{"formula": "Ac6CrSi2S14", "sg": "P1, triclinic", "xc": "r²SCAN+rVV10", "EFG tensor eigenvalue Vzz for Cr [×10²¹ V/m²]": -5.13, "EFG asymmetry parameter η at the Cr site": 0.05, "magnitude of the Cr quadrupole coupling constant [MHz]": 18.6, "highest Cr NQR frequency [MHz]": 9.30}
{"formula": "Ba2CuAuP2", "sg": "P-6m2, hexagonal", "xc": "r²SCAN+rVV10", "reflectivity at 450 nm [%]": 37, "reflectivity at 550 nm [%]": 44, "reflectivity at 633 nm [%]": 41, "reflectivity at 650 nm [%]": 40}
{"formula": "Fr4K2BiSb", "sg": "P-6m2", "xc": "r²SCAN+rVV10", "average Bader volume of Fr [Å3]": 51.0, "average Bader volume of K [Å3]": 27.4, "average Bader volume of Bi [Å3]": 75.5, "average Bader volume of Sb [Å3]": 73.4}
{"formula": "Cu6TaNbTe8", "sg": "P-4m2, tetragonal", "xc": "r²SCAN+rVV10", "mean atomic volume [Å³ per atom]": 25.7}
{"formula": "CsYCoCl6", "sg": "C2, monoclinic", "xc": "r²SCAN+U+rVV10", "Cs 5p electron count per atom (filled states)": 6.0, "occupied Cs 5p band centre relative to the VBM [eV]": -6.05, "Y 4d electron count per atom (filled states)": 1.6, "Co 3d electron count per atom (filled states)": 7.2, "occupied Co 3d band centre relative to the VBM [eV]": -2.61, "Cl 3p electron count per atom (filled states)": 5.6}
{"formula": "NdHoCl3", "sg": "C2/m, monoclinic", "xc": "r²SCAN+rVV10 shifted to the HSE06 gap", "nb(589 nm)": 3.04, "RI at 589 nm (vibration direction 24° from a)": 1.79, "refractive index at 589 nm at 51° to the c axis": 2.88}
{"formula": "Rb2BeMnS4", "sg": "Fddd, orthorhombic", "xc": "r²SCAN+rVV10 shifted to the HSE06 gap", "long-wavelength limit of the optical refractive index n∞": 2.26, "electronic part of the relative permittivity (εel)": 5.10, "index of refraction n for 589 nm light": 2.21, "birefringence in the long-wavelength limit": 0.321, "589 nm birefringence": 1.229, "direct optical absorption onset E_onset at 1 μm⁻¹ [eV]": 1.57}
{"formula": "NaLiZn2F6", "sg": "C2/c", "xc": "r2SCAN meta-GGA", "mh at 2° to the (100) plane normal [m_e]": 2.0, "hole effective mass along b [m_e]": 7.5, "hole mass 2° off the c-axis [m_e]": 10}
{"formula": "YNi2Cu4", "sg": "I4/mmm, tetragonal", "xc": "r2SCAN meta-GGA", "EFG tensor eigenvalue Vzz for Y [×10²¹ V/m²]": -0.81, "EFG asymmetry parameter η at the Y site": 0.00, "EFG tensor eigenvalue Vzz for Ni [×10²¹ V/m²]": -0.95, "EFG asymmetry parameter η at the Ni site": 0.00, "magnitude of the Ni quadrupole coupling constant [MHz]": 3.72, "highest Ni NQR frequency [MHz]": 1.86}
{"formula": "Rh2InGe", "sg": "Pmmn, orthorhombic", "xc": "r2SCAN meta-GGA", "rhodium 4d density of states at the Fermi energy per eV per rhodium atom": 0.34, "indium 5s density of states at the Fermi energy per eV per indium atom": 0.043, "indium 5p density of states at the Fermi energy per eV per indium atom": 0.32, "germanium 4s density of states at the Fermi energy per eV per germanium atom": 0.068, "germanium 4p density of states at the Fermi energy per eV per germanium atom": 0.17}
{"formula": "LiTl2AsI6", "sg": "R3", "xc": "r²SCAN+rVV10", "NN As–I separation [Å]": 2.85, "NN Li–I separation [Å]": 2.89, "NN Tl–I separation [Å]": 3.46}
{"formula": "C16H11N3", "sg": "P-1, triclinic", "xc": "r²SCAN with spin–orbit coupling", "valence-band spin splitting Δv [meV]": 0.00, "valence-band linear Rashba/Dresselhaus spin-splitting coefficient [eV Å]": 0.00, "conduction-band spin splitting [meV]": 0.00, "spin-splitting strength α in the conduction band [eV Å]": 0.00}
{"formula": "ZrMn3", "sg": "R-3m, rhombohedral", "xc": "r2SCAN meta-GGA", "formation enthalpy [eV atom⁻¹]": -0.08}
{"formula": "NaAgSrBr4", "sg": "Imma, orthorhombic", "xc": "HSE06 hybrid DFT", "calculated energy band gap [eV]": 4.20}
{"formula": "La2Pt4AlSi3", "sg": "P-4m2, tetragonal", "xc": "r2SCAN meta-GGA", "mean atomic volume [Å³ per atom]": 18.5}
{"formula": "Ag3Ga2Al", "sg": "Pmmn, orthorhombic", "xc": "r2SCAN meta-GGA", "CIELAB lightness L*": 89, "a* (CIELAB colour)": 1, "CIELAB b*": -1, "colour coordinate C* (CIELAB)": 2}
{"formula": "V2WRu3", "sg": "P4/mmm", "xc": "r2SCAN meta-GGA", "average imaginary part of the interband relative permittivity (800–2500 nm)": 51}
{"formula": "La2Ag2SnSi", "sg": "P3m1, trigonal", "xc": "r2SCAN meta-GGA", "elastic stiffness constant C11 [GPa]": 142, "elastic stiffness constant C12 [GPa]": 59.3, "elastic stiffness constant C13 [GPa]": 47.9, "elastic stiffness constant C33 [GPa]": 71.9, "elastic stiffness constant C44 [GPa]": 42.9, "elastic stiffness constant C14 [GPa]": 2.3}
{"formula": "Ag2CoF6", "sg": "P21/c, monoclinic", "xc": "r²SCAN+U", "elastic stiffness constant C44 [GPa]": 14.1, "elastic stiffness constant C55 [GPa]": 24.8, "elastic stiffness constant C66 [GPa]": 8.2, "elastic stiffness constant C15 [GPa]": -9.5, "elastic stiffness constant C25 [GPa]": -0.7, "elastic stiffness constant C35 [GPa]": -24.1}
{"formula": "CaLa2YFe", "sg": "P4/mmm, tetragonal", "xc": "r2SCAN meta-GGA", "mean atomic volume [Å³ per atom]": 33.7}
{"formula": "La2NiPt3Al4", "sg": "P-4m2, tetragonal", "xc": "r2SCAN meta-GGA", "CIELAB lightness L*": 79, "a* (CIELAB colour)": 0.00, "CIELAB b*": 8, "colour coordinate C* (CIELAB)": 8}
{"formula": "NaTl2SnCl5", "sg": "Cmc21, orthorhombic", "xc": "r²SCAN+rVV10", "Cl 3p electron count per atom (filled states)": 5.5, "occupied Cl 3p band centre relative to the VBM [eV]": -2.37}
{"formula": "Ti5Nb3", "sg": "Pmm2, orthorhombic", "xc": "r2SCAN meta-GGA", "net magnetization [Bohr magnetons per atom]": 0.00}
{"formula": "Tl3CuTe2Se6", "sg": "C2/m", "xc": "r²SCAN+rVV10", "N(EF) [per eV per atom]": 0.055}
{"formula": "K3Ca(PO4)2", "sg": "C2/m", "xc": "r²SCAN shifted to the HSE06 gap", "direct optical absorption onset E_onset at 10 μm⁻¹ [eV]": 1.62, "ideal solar cell efficiency for a 0.5 μm thick absorber with direct absorption only [%]": 21.8}
{"formula": "Ca2GaSn2", "sg": "C2/m, monoclinic", "xc": "r2SCAN meta-GGA", "formation enthalpy [eV atom⁻¹]": -0.59}
{"formula": "LaCoNiH6", "sg": "P-6m2, hexagonal", "xc": "r2SCAN meta-GGA", "formation enthalpy [eV atom⁻¹]": -0.39}
{"formula": "Rb2Tl2PdO6", "sg": "C2/m", "xc": "r2SCAN meta-GGA", "formation enthalpy [eV atom⁻¹]": -1.01}
{"formula": "ScAgBi2", "sg": "P4/mmm, tetragonal", "xc": "r2SCAN meta-GGA", "mean atomic volume [Å³ per atom]": 24.5}
{"formula": "K4CeY3S8", "sg": "R-3m, rhombohedral", "xc": "r²SCAN+rVV10 shifted to the HSE06 gap", "long-wavelength limit of the optical refractive index n∞": 2.00, "electronic part of the relative permittivity (εel)": 3.99, "index of refraction n for 589 nm light": 2.05, "birefringence in the long-wavelength limit": 0.083, "589 nm birefringence": 0.095, "constringence": 26}
{"formula": "La4FeZn3", "sg": "P4/mmm", "xc": "r2SCAN meta-GGA", "normalized volume derivative of the magnetic moment, (V/M)(dM/dV)": 0.54, "bulk modulus B [GPa]": 46.5}
{"formula": "CsGdTe2", "sg": "P63/mmc, hexagonal", "xc": "HSE06 hybrid DFT", "calculated smallest direct gap [eV]": 1.98, "calculated band-gap energy (incl. SOC) [eV]": 1.72}